transition-state theory on optB88-vdW//r2SCAN+rVV10 run on clean Ru(0001), reaction [C5HF6O2]* + Ru(tmm)(CO)3 → [C5HF6O2]Ru(tmm)(CO)2* + CO (Ru(tmm)(CO)3 = tricarbonyl(trimethylenemethane)ruthenium) at a full inhibitor layer of hexafluoroacetylacetone (enol) (bound by Hhfac → C5HO2F6* + ½ H2; 2.5 per nm²), surface cell area 1.57 nm², p = 10 Pa (remark: not checked against measurements; from a constrained structure, not a true saddle; the final products' energy is unknown; with estimated vibrations) finished: log10 of the net rate per site in s⁻¹, ignoring competing reactions (150 °C) = -26.1, log10 of the net rate per site in s⁻¹, ignoring competing reactions (250 °C) = -21.4, log10 of the net rate per site in s⁻¹, ignoring competing reactions (350 °C) = -18.1
r2SCAN+rVV10 run on TiN(100) (clean surface), reaction [C4H10Si]H* + Ru(EtCp)2 → [C4H10Si]Ru(EtCp)* + EtCpH (Ru(EtCp)2 = bis(ethylcyclopentadienyl)ruthenium) at a full inhibitor layer of butylsilane (bound by SiH3(nBu) → SiC4H11* + ½ H2; 5.6 per nm²), less one molecule per cell,, A = 1.78 nm² per cell (remark: not checked against measurements; from a constrained structure, not a true saddle; other bonds change too) finished: transition-state energy (relative to the separated reactants) = 5.14 eV, activation barrier (from the adsorbed state) = 5.77 eV
transition-state theory on r2SCAN+rVV10 run on amorphous HfO2 film surface with an areal OH density of 6.7/nm², (cyclopentadienyl)tris(dimethylamido)zirconium adsorbed on a full inhibitor layer of (dimethylamino)trimethylsilane (bound by SiMe3(NMe2) + H* → SiC3H9* + C2H7N; 2.5 per nm²), less one molecule per cell,, surface cell area 1.19 nm², p = 10 Pa (remark: not checked against measurements; one patch of a glass that a learned potential made; with estimated vibrations) finished: log10 of the equilibrium fractional coverage by the intact molecule, ignoring reactions (250 °C) = -4.9
HSE06-D3(BJ)//r2SCAN+rVV10 run on α-cristobalite SiO2(101) with 4.9 NH2 per nm², reaction N-H* + MoOCl4 → N-MoOCl3* + HCl, 1.63 nm² cell (remark: r2SCAN+rVV10 missed its lab check on barriers; the slab has a lower form; the surface is metastable, as it has a lower form) finished: activation barrier (from the adsorbed state) = 0.74 eV, transition-state energy (relative to the separated reactants) = -0.63 eV
transition-state theory on optB88-vdW//r2SCAN+rVV10 run on bare Cu(111), reaction [C4H9S]* + TiBr4 → Br* + [C4H9S]TiBr3 at a full inhibitor layer of butanethiol (bound by BuSH → C4H9S* + ½ H2; 6.1 per nm²), 1.48 nm² cell, gas at 10 Pa (remark: not checked against measurements; an inhibitor lifts off the surface, over an unknown barrier; from a constrained structure, not a true saddle; includes a rearrangement of the surface; the final products' energy is unknown; the top may be a constrained point on the way into the layer; with estimated vibrations) finished: log10 of the net rate per site in s⁻¹, ignoring competing reactions (250 °C) = -25.5, log10 of the net rate per site in s⁻¹, ignoring competing reactions (400 °C) = -19.9, log10 of the net rate per site in s⁻¹, ignoring competing reactions (550 °C) = -16.3
transition-state theory on r2SCAN+rVV10 run on Si0.5Ge0.5(100) with OH on each dimer's Si and H on its Ge, on alternate sides of the row, tricarbonyl(trimethylenemethane)ruthenium adsorbed on a full inhibitor layer of (dimethylamino)trimethylsilane (bound by SiMe3(NMe2) + H* → SiC3H9* + C2H7N; 3.3 per nm²), surface cell area 1.22 nm², p = 10 Pa (remark: not checked against measurements; one random arrangement of the alloy; with estimated vibrations) finished: log10 of the equilibrium fractional coverage by the intact molecule, ignoring reactions (250 °C) = -9.8
rev-vdW-DF2//r2SCAN+rVV10 run on bare W(110), reaction [C4H9O3P]H* + MoF6 → [C4H9O3P]MoF5* + HF at a full inhibitor layer of butylphosphonic acid (bound by BuPO3H2 → PC4H10O3* + ½ H2; 5.4 per nm²), less one molecule per cell,, 1.48 nm² cell (remark: not checked against measurements; the reference layer relaxed to a lower form) finished: reaction energy (from the separated reactants to the separated products) = -2.14 eV
rev-vdW-DF2//r2SCAN+rVV10 run on F/NH-terminated amorphous Si3N4 (4.3 F nm⁻², 4.3 NH nm⁻²), reaction RuCp2 → Ru(C5H5)* + C5H5* (opening one of the surface's Si-N bonds; RuCp2 = bis(cyclopentadienyl)ruthenium), A = 1.16 nm² per cell (remark: r2SCAN+rVV10 missed its lab check on barriers; a higher saddle may lie on the way; crowded by its periodic images; its edge-sharing tetrahedra may be unusually reactive; one patch of a glass that a learned potential made; the saddle covers only part of the step; the slab has a lower form) finished: activation barrier (from the adsorbed state) = 2.84 eV, transition-state energy (relative to the separated reactants) = 2.26 eV
transition-state theory on r2SCAN+rVV10 run on amorphous Al2O3 film surface with an areal OH density of 7.2/nm², reaction [C6H5O3P]H* + MoCl5 → [C6H5O3P]MoCl4* + HCl at a full inhibitor layer of phenylphosphonic acid (bound by PhPO3H2 + OH* → PC6H6O3* + H2O; 3.6 per nm²), less one molecule per cell,, surface cell area 1.11 nm², p = 10 Pa (remark: not checked against measurements; an unconfirmed saddle; one patch of a glass that a learned potential made; the reference layer relaxed to a lower form; the slab has a lower form; with estimated vibrations) finished: log10 of the net rate per site in s⁻¹, ignoring competing reactions (250 °C) = -11.0, log10 of the net rate per site in s⁻¹, ignoring competing reactions (400 °C) = -9.1, log10 of the net rate per site in s⁻¹, ignoring competing reactions (550 °C) = -7.8